Computed values

* amorphous multicomponent oxide with In, Ga and Zn cations in a mole ratio of 2:1:3, O atom (bonded to 2 In and 2 Zn; 3.35 Å from the defect) at an O vacancy holding one H (charge +1; as H on metal; the missing O was bonded to 3 In; nearest metals In at 2.1 Å, In at 2.2 Å, In at 2.6 Å, Ga at 2.7 Å and Ga at 3.2 Å): r²SCAN (remark: such values missed their lab check; a learned potential made the glass) ¹⁷O quadrupolar coupling constant C_Q -1.65 MHz, electric-field-gradient (EFG) asymmetry η 0.40
* amorphous In-Ga-Zn oxide (In:Ga:Zn = 2:1:1), O atom (bonded to 2 In, 1 Ga and 1 Zn; 2.38 Å from the defect) at an O vacancy holding one H (charge -1; as H on metal; the missing O was bonded to 1 In, 2 Ga and 1 Zn; nearest metals Ga at 1.6 Å, Ga at 1.6 Å, Zn at 2.1 Å, In at 2.1 Å and In at 3.7 Å): r²SCAN (remark: such values missed their lab check; a learned potential made the glass; it may ionize in a larger cell; metals trap two of the electrons, and in HSE06 such forms are almost never as stable as charge +1) ¹⁷O quadrupolar coupling constant C_Q -1.26 MHz, electric-field-gradient (EFG) asymmetry η 0.43
* amorphous multicomponent oxide with In, Ga and Zn cations in a mole ratio of 1:3:6, O atom (bonded to 1 In and 2 Zn; 2.93 Å from the defect) at an O vacancy holding two H (charge 0; as two H on metals; the missing O was bonded to 4 Zn; nearest metals Zn at 1.8 Å, Zn at 2.1 Å, Zn at 2.4 Å, Zn at 2.8 Å and Ga at 3.4 Å): HSE06 on r2SCAN geometries (remark: such values missed their lab check; a learned potential made the glass) ¹⁷O quadrupolar coupling constant C_Q 4.76 MHz
* amorphous multicomponent oxide with In, Ga and Zn cations in a mole ratio of 2:1:2, O atom (bonded to 2 In and 2 Zn; 3.95 Å from the defect) at interstitial H (charge -1; as a hydroxyl; nearest metals Zn at 2.3 Å, Zn at 2.4 Å, In at 2.4 Å, Zn at 2.5 Å and Ga at 3.3 Å): r²SCAN (remark: such values missed their lab check; a learned potential made the glass; it may ionize in a larger cell; metals trap two of the electrons, and in HSE06 such forms are almost never as stable as charge +1) ¹⁷O quadrupolar coupling constant C_Q -1.68 MHz, electric-field-gradient (EFG) asymmetry η 0.56
* amorphous In-Ga-Zn oxide (In:Ga:Zn = 2:3:1), O atom (bonded to 1 In and 2 Ga; 3.92 Å from the defect) at an O vacancy with one H 2.9 Å away (charge -1; as H on metal; the missing O was bonded to 2 In and 2 Ga; the metals nearest to the vacant site are Zn at 0.9 Å, In at 2.2 Å, In at 2.4 Å, Ga at 2.6 Å and Zn at 3.4 Å): HSE06 on r2SCAN geometries (remark: such values missed their lab check; a learned potential made the glass; metals trap two of the electrons, and in HSE06 such forms are almost never as stable as charge +1) ¹⁷O quadrupolar coupling constant C_Q 4.73 MHz
* amorphous In-Ga-Zn oxide (In:Ga:Zn = 5:1:6), O atom (bonded to 1 Ga and 3 Zn; 3.68 Å from the defect) at an O vacancy (charge 0; the missing O was bonded to 2 In and 2 Zn; nearest metals In at 1.8 Å, In at 1.9 Å, Zn at 2.0 Å, Zn at 2.6 Å and Ga at 3.7 Å): LAK on r2SCAN geometries (remark: such values missed their lab check; a learned potential made the glass) ¹⁷O quadrupolar coupling constant C_Q -1.67 MHz
* a-InGaO (In:Ga = 1:1), O atom (bonded to 2 In and 1 Ga; 3.53 Å from the defect) at interstitial H (charge -1; as a hydroxyl; nearest metals Ga at 2.4 Å, In at 2.5 Å, In at 2.6 Å, Ga at 2.6 Å and Ga at 2.8 Å): HSE06 on r2SCAN geometries (remark: such values missed their lab check; a learned potential made the glass; it may ionize in a larger cell; metals trap two of the electrons, and in HSE06 such forms are almost never as stable as charge +1; includes a lasting rearrangement of the glass) ¹⁷O quadrupolar coupling constant C_Q 5.88 MHz
* a-InGaZnO4 model prepared by cooling at 3 K/ps, O atom (bonded to 1 In, 1 Ga and 2 Zn; 2.91 Å from the defect) at an O vacancy (charge +2; the missing O was bonded to 2 In and 1 Ga; nearest metals Ga at 2.3 Å, In at 2.5 Å, Zn at 2.6 Å, In at 2.9 Å and Zn at 3.2 Å): HSE06 on r2SCAN geometries (remark: such values missed their lab check; a learned potential made the glass; includes a lasting rearrangement of the glass) ¹⁷O quadrupolar coupling constant C_Q 4.64 MHz